DFT results

Calculations on the decomposition of CH3CH2I* to C2H5* + I* over Ru(0001) in the presence of coadsorbed cyclopentadienyl (Cp) at 1.9 nm⁻² (1.59 nm² cell) with harmonic transition-state theory on RPBE//rev-vdW-DF2 (remark: any barrier to entering the layer is left out; further bonds break past the saddle) yield a log10 of the reactive sticking probability at 300 °C, assuming no blocking by the layer of -3.5.